First-principles data

With RPBE, we obtain for F interstitial at the coincidence-site interface between Si-terminated CoSi2(111) and N-terminated WC-type TaN(0001) (one impurity atom per 0.86 nm², near-coincidence match of 7:12 surface cells, in-plane rotation 10.9°, misfit accommodated by straining TaN -2.2% and -2.2%) (remark: not checked against measurements; an idealized interface, with no sites tried inside the TaN; a lower structure may exist; the clean interface may be only metastable) a lowest segregation energy relative to an interstitial site in bulk CoSi2 (negative = favored) of -2.94 eV. With DD-RSH-CAM, we obtain for the point defect Sc_Ti in rutile (TiO2) (remark: this method missed its lab check) a highest stable defect charge state of 1 e and a q_min (lowest stable charge state) of -1 e. Calculations on the ligand-exchange equilibrium [Si(OH)4] + C2H6O2 ⇌ [Si(C2H5O2)(OH)3] + H2O in water (ligand, in any protonation state: ethylene glycol) with r2SCAN-D4/SMD//B3LYP-D4 with 12 explicit outer waters (remark: not checked against measurements, and ωB97M-V/SMD's mean absolute error on binding constants is 1.8 log units) yield a base-10 logarithm of the equilibrium constant at 25 °C of -2.2. With RPBE ΔSCF on r2SCAN+rVV10 geometries, we obtain for a Hf atom (in C11H13Hf; bonded to 11 C, and to O of the surface) of reacted HfCp2Me2 (split into C11H13Hf (on O) and CH3 (on Ru)) on Ru(0001), with a quarter layer of O in hcp hollows (2×2) (coverage 0.99 per nm²) (remark: its lab check passed, but had no case like this; its calibration, in a metal, may not carry over; other products may be lower; less sure for a transition metal in a compound) an EB(Hf 4f7/2) (EF = 0, calibrated to one experimental line) of 15.54 eV. With harmonic transition-state theory on rev-vdW-DF2, we obtain for the conversion of ZnF* + H* to Zn* + HF* over the molybdenum (110) surface (remark: this method missed its lab check on barriers; probably too high; only an estimate, as no saddle converged) a log10(kf/s⁻¹) at 200 °C, per site at unit coverages of -2.4, a log10(kf/s⁻¹) at 300 °C, per site at unit coverages of 0.8, a log10(kf/s⁻¹) at 400 °C, per site at unit coverages of 3.1 and a log10 of the reverse rate coefficient in s⁻¹ per surface site at 300 °C, for unit coverages of the reacting species of 12.0. Calculations on an isolated pair of neutral Cr and Y atoms (lowest electronic state found, relative to the separate atoms) with scalar-relativistic LDA (remark: not checked against measurements) yield an E_int at R = 2 Å of -1.894 eV and an E_int at R = 2.2 Å of -1.865 eV. Calculations on Hf0.5Zr0.5O2 in the polar orthorhombic Pca2_1 structure with Al replacing 6.25% and Y replacing 6.25% of the cations, charge-balanced by vacancies on 3.12% of the O sites (fully relaxed, single Hf14Zr14Al2Y2O62 SQS) with r2SCAN+rVV10 yield an effective coordination number of Y of 6.2, an average bond length of Y of 2.262 Å, an effective coordination number of O of 3.3 and an average bond length of O of 2.116 Å. Calculations on the reaction H2* → 2 H* on Ir(111) precovered with 1.2 (MeCp) per nm² (simulation cell of 1.61 nm² in the surface plane) with rev-vdW-DF2 (remark: not checked against measurements) yield a reaction energy for separately adsorbed reactants and products of -0.77 eV. Calculations on marcasite-type RuP2 in Pnnm with RPBE//rev-vdW-DF2 (remark: not checked against measurements) yield a ΔHf (from solid Ru and black phosphorus) of -0.61 eV atom⁻¹. Calculations on the gas-phase ion-pair formation e⁻ + NtBu → (CH3)2CN⁺ (rearranged) + CH3⁻ + e⁻ (parent molecule: tert-butylnitrene) with PBE0-D3(BJ)//ωB97X-D3(BJ) (remark: not checked against measurements) yield a thermochemical threshold Eth(0 K) of 7.17 eV. With rev-vdW-DF2, we obtain for a cluster of 3 In atoms on the 2×1-reconstructed Si(100) surface with one H adsorbed on each dimer atom (unreacted with the surface) (remark: the same calculation in r2SCAN+rVV10 missed its lab check; rests on an intact structure that is metastable against reacting with the surface; the flat form isn't level) an energy of the heaped or upright form less the flat-lying form of 0.59 eV. With RPBE, we obtain for P segregant at the Σ11 (113)[1-10] STGB in fcc Cu (solute coverage of one atom per 0.85 nm²) (remark: the same calculation in r2SCAN missed its lab check) a min E_seg vs. substitutional solute in bulk Cu (E_seg < 0: segregation favored) of -0.20 eV. With r²SCAN, we obtain for the 18 In atoms in In-Zn-O in the amorphous phase (In:Zn at. ratio 1:3) (melt-quench model no. 3, without defects) (remark: not checked against measurements; a learned potential made the glass) an initial-state In 1s core-electron binding energy (CEBE) relative to the mean of all In atoms, averaged across the 10 with bonds to 5 O of 0.12 eV and an initial-state In 1s core-electron binding energy (CEBE) relative to the mean of all In atoms, averaged across the 8 with bonds to 6 O of -0.15 eV. Calculations on the reaction Sn-O + HF → Sn-F + H-O of one molecule with one Sn-O bond in glassy SnO2 (representative scissile bond of 2.02 Å, attacked Sn center 6-fold coordinated by O, departing O 3-fold by Sn, angled 123° and 139° from that bond) with PBE0-D3(BJ) on r2SCAN+rVV10 geometries (remark: the same calculation in r2SCAN+rVV10 missed its lab check on reaction energies; a learned potential made the glass; other bonds change too; the search is unsure in glasses with a metal; the molecule splits at another bond first; the attacked bond doesn't fully break) yield a ΔrE relative to the infinitely separated molecule and glass, negative if exoergic of -0.03 eV. With r²SCAN, we obtain for the point defect S_O in alpha-quartz SiO2 in P3221 (global-minimum configuration found for each charge state) (remark: not checked against measurements) a P_min (q = 0), lowest principal value of the elastic dipole tensor Pij (P > 0 for expansion) of 1.5 eV, an intermediate eigenvalue of the elastic dipole tensor in charge state 0 (positive for lattice expansion) of 3.2 eV and a maximum eigenvalue of the elastic dipole tensor Pij for q = 0 (positive = expansive) of 9.5 eV. Calculations on Cu on Ti's site in cubic SrTiO3 in Pm-3m (with the pure elements as reservoirs) with r2SCAN with HSE06 band edges (remark: not checked against measurements) yield a formation energy (EF = Eg/2) of 9.02 eV and a thermodynamically stable charge state at EF = E_VBM + Eg/2 of -1 e. Calculations on Ca-doped, O-deficient tetragonal ZrO2 (P42/nmc) with Ca on 3.12% of cation sites and compensating vacancies on 1.56% of O sites (epitaxially strained to the (001) plane of the polar phase at -1% biaxial strain, in its own lowest-energy orientation, single Zr31CaO63 SQS) with r2SCAN+rVV10 yield a density of 6.018 g/cm3 and an effective polar optical phonon frequency of 224 cm^-1. With ωB97M-V//ωB97X-D3(BJ), we obtain for gaseous CrO2Cl(NH2) (name: amidochlorodioxochromium) an energy of the optimised cation relative to the vertically ionised molecule of -0.41 eV and an E(anion//anion) − E(anion//neutral) of -0.63 eV. With HSE06 ΔSCF on r2SCAN+rVV10 geometries, we obtain for a Cl atom (in Cl4Ta; bonded to Ta; accepting an H bond from O; one of 2 alike) of reacted TaCl5 (split into Cl4Ta (on In and O) and Cl (on Ga)) on amorphous InGaZnO4 with 6.9 OH per nm² (coverage 0.86 per nm²) (remark: not checked against measurements; one small patch, and a learned potential made the glass; the surface is metastable, as it has a lower form; other products may be lower) a Cl 2p3/2 binding energy minus the mean 2p3/2 binding energy of the inequivalent Cl atoms bonded to Ta in gaseous TaCl5 of -2.41 eV. Calculations on one He atom in glassy Zr2Al2O7 (bottleneck in one glass model, ring made of 2 Al, 2 Zr and 4 O atoms, centred 1.34 Å from the nearest unperturbed host atom, closest guest–host contact He–Al at 1.83 Å) with rev-vdW-DF2 on r2SCAN+rVV10 geometries (remark: not checked against measurements; a learned potential made the glass; bonds of the glass change) yield a gas permeation barrier, taken as the maximum insertion energy along the easiest path through the glass with respect to the free gas of 1.99 eV and a diffusion barrier (highest point on the lowest-barrier path through the glass, relative to the lowest-energy site) of 1.74 eV. Calculations on an O atom (neighbours Ga at 1.85 Å (which has 3 O), Ga at 1.88 Å (4 O), Zn at 2.01 Å (4 O); 2.07 Å from the defect) at an O vacancy (charge +1; the missing O was bonded to 1 Ga and 3 Zn; nearest metals Ga at 1.6 Å, Zn at 2.3 Å, Zn at 2.4 Å, Zn at 2.5 Å and Ga at 3.5 Å) in Ga-Zn-O in the amorphous phase (Ga:Zn at. ratio 1:2) with r²SCAN (remark: not checked against measurements; a learned potential made the glass; this form is never the stable one in HSE06) yield a one-third of the trace of the ¹⁷O hyperfine tensor of -25.4 MHz, an oxygen-17 principal hyperfine parameter A of smallest magnitude of -16.2 MHz, an intermediate-magnitude principal value of the ¹⁷O hyperfine tensor of -16.2 MHz and a largest-magnitude principal value of the ¹⁷O hyperfine tensor of -43.7 MHz. Calculations on F on O's site next to F on O's site in alpha-Al2O3 in R-3c (in its lowest form at each charge) with HSE (remark: the pair may not be bound; not checked against measurements) yield a change in defect formation energy at -1.5% volumetric strain under hydrostatic deformation, charge state +2, Fermi level at the VBM of 103 meV, a change in defect formation energy at +1.5% volumetric strain under hydrostatic deformation, charge state +2, Fermi level at the VBM of -104 meV, a strain-induced shift in formation energy under -2% in-plane biaxial strain on (001), q = +2, EF = E_VBM of 295 meV, a strain-induced shift in formation energy under +2% in-plane biaxial strain on (001), q = +2, EF = E_VBM of 109 meV, a formation enthalpy change of the defect in charge state +2 with uniaxial loading along [100] to -1% strain, preferred orientation, Fermi energy at the valence-band edge of 31 meV and a formation enthalpy change of the defect in charge state +2 with uniaxial loading along [100] to +1% strain, preferred orientation, Fermi energy at the valence-band edge of 8 meV. Calculations on Li-Ti co-doped wurtzite GaN with 2.08% Li and 4.17% Ti on the cation sites (fully relaxed, single Ga45Ti2LiN48 SQS) with r2SCAN+rVV10 yield a volume per cation of 22.69 Å^3, a c-to-a ratio of 1.624 and a mean internal coordinate u of 0.3774. With rev-vdW-DF2, we obtain for the band of the symmetric N-H stretch of NH2 bonded to Si (one mode per cell) at the reacting site after the step Mo(CO)6 → Mo(CO)5* + CO on β-Si3N4(0001) surface terminated with 6.0 NH2 and 6.0 NH per nm² (lateral cell size 1.5 nm²) (remark: the product may have lower forms) an avg. bond length (stretching bonds) of 1.023 Å.